formula	symmetry	method	ΔH_f [eV per atom]
tetragonal NaCrAs	P4/nmm, No. 129	r2SCAN+rVV10	-0.43